AgMnPbPt (P4/nmm); SevenNet-0 (machine-learned potential); energy relative to the F-43m ordering: 9.103 meV per atom